Calculated properties

post-perovskite MgGeO3 [Cmcm], interstitial H; DD-RSH-CAM (remark: further charges may be stable); (+1/-1) transition level above the valence band: 5.81 eV; (+1/-1) transition level below the conduction band: 0.43 eV
Ba2ScO3F [I4mm], (100) surface, ending in Ba2ScO3F over Ba2ScO3F; r2SCAN meta-GGA; empty surface state depth below E_C: 0.70 eV; isotropic surface stress f (tensile positive): 0.9 N/m
Ti₄CrSi₃(100) [I4/mcm, No. 140], Ti-terminated, with Si beneath; r2SCAN meta-GGA; specific surface energy: 2.4 J/m²
stannite Cu₂HgSiTe₄(001) [I4̄2m, No. 121], terminated by half a layer of Cu, with 2 Te beneath, from the bulk band edges; r²SCAN+rVV10; ionization potential: 4.5 eV
wurtzite-derived Mg₂SbN₃, Li_Mg center; r²SCAN with HSE06 band edges (remark: further charges may be stable); (+1/0) donor level above the valence band: 0.84 eV; (+1/0) donor level below the conduction band: 1.86 eV; (0/-1) acceptor level above the valence band: 1.02 eV; (0/-1) acceptor level below the conduction band: 1.68 eV
Nb₂(PO₄)₃(100) [C2/c, No. 15], O-terminated, with PO beneath; r2SCAN meta-GGA; isotropic surface stress f (tensile positive): 0.4 N/m
YZnPO [R3̄m, No. 166], self-trapped hole polaron; r2SCAN meta-GGA (remark: no self-trapped carrier was found); E_ST: 0.00 eV
β-trisilicon tetranitride, Pᵢ center; HSE06 hybrid DFT (remark: further charges may be stable); (+3/+2) triple donor level above the valence band: 0.38 eV; (+3/+2) triple donor level below the conduction band: 5.39 eV; (+2/+1) double donor level above the valence band: 1.42 eV; (+2/+1) double donor level below the conduction band: 4.35 eV; (+1/0) donor level above the valence band: 2.15 eV; (+1/0) donor level below the conduction band: 3.62 eV
β-PdZn(100) [P4/mmm, No. 123], terminated by half a layer of Zn, with Pd beneath; r2SCAN meta-GGA; specific surface energy: 1.6 J/m²
YMgAlSe4 [Imma], Zr on Y's site; r²SCAN+rVV10 with HSE06 band edges; (+1/0) donor level above the valence band: 1.37 eV; (+1/0) donor level below the conduction band: 0.03 eV
monoclinic germanium monophosphide, C_P center, 4i, frac. coords. 0.34 0 0.32, growth conditions minimizing the defect's E_form; r²SCAN+rVV10 with HSE06 band edges; E_form (E_F at midgap): 2.18 eV
Sr₂ZnS₃ [Pnma, No. 62], V_Zn center; r²SCAN with HSE06 band edges; emission FWHM at 300 K for electron capture in charge state -1: 0.43 eV